H atom loss from gaseous SeHCl to form SeCl | ωB97M-V//ωB97X-D3(BJ) (remark: not checked against measurements) | bond dissociation energy (BDE) at 0 K: 2.97 eV